Computed values

ωB97X-D3(BJ) predicts that the gas-phase ligand exchange Cu(dmap)2 + SiH2Cl2 → CuH(dmap) + SiHCl2OCH(CH2N(CH3)2)(CH3) (dmap: 1-dimethylamino-2-propoxide) has a transition-state entropy at 298 K and 1 bar (relative to the separated reactants, doublet path, step 1 of 2) of -208.8 J/(mol K) and a zero-point contribution to the transition-state enthalpy (relative to the separated reactants, doublet path, step 1 of 2) of 11.9 kJ/mol.

rev-vdW-DF2 predicts that an ordered monolayer of the alcohol C8H18O (R-OH → RO* + ½ H2, R = octyl) on unmodified aluminum (111) (4.15 molecules per nm², 2 per cell) (remark: this kind of calculation missed its lab check) has a ML thickness (top atom of uncoated substrate to top atom of film, leaving out H) of 9.1 Å.

HISS predicts that As-on-Ga substitution close to the Al2O3/In0.5Ga0.5As(001) interface, In0.5Ga0.5As cation-terminated (0.6 Å into the In0.5Ga0.5As from interface 1, the upper cation-terminated (001) face of In0.5Ga0.5As against Al2O3, at a site bonded to 2 As + 2 O) (remark: one site in one model; a metastable level in HSE06; not converged with the cell's size; the same calculation in HSE06 missed its lab check) has an energy of the +2/+1 transition level relative to the valence-band edge of In0.5Ga0.5As of 0.72 eV and an energy of the +1/0 transition level relative to the valence-band edge of In0.5Ga0.5As of 0.45 eV.

r2SCAN predicts that a Ga atom (bonded to 4 O at 1.80 to 1.94 Å) in amorphous Ga-Zn oxide (Ga:Zn = 1:1) (defect-free, quenched sample 6) (remark: such values missed their lab check; a learned potential made the glass) has a ⁷¹Ga quadrupolar coupling constant C_Q of 27.1 MHz and an EFG tensor asymmetry of 0.65.